Computed values

| Crystal | Case | Method | Remark | N 1s binding energy shift relative to defect-free bulk in the initial-state approximation (single atom 1.1 Å from the defect centre) [eV] | Initial-state contribution to the N 1s XPS binding-energy shift from the pristine crystal, averaged over 2 atoms 2.4 Å from the defect centre [eV] | N 1s binding energy shift relative to defect-free bulk in the initial-state approximation (single atom 2.5 Å from the defect centre) [eV] | N 1s binding energy shift relative to defect-free bulk in the initial-state approximation (single atom 2.6 Å from the defect centre) [eV] | N 1s binding energy shift relative to defect-free bulk in the initial-state approximation (single atom 3.2 Å from the defect centre) [eV] | N 1s binding energy shift relative to defect-free bulk in the initial-state approximation (single atom 3.4 Å from the defect centre) [eV] |
|---|---|---|---|---|---|---|---|---|---|
| wurtzite AlN | Si at the Al position complexed with Zn at the Al position, charge 0 | r2SCAN | such values missed their lab check | 0.35 | 0.79 | -0.48 | -0.38 | 0.76 | -0.47 |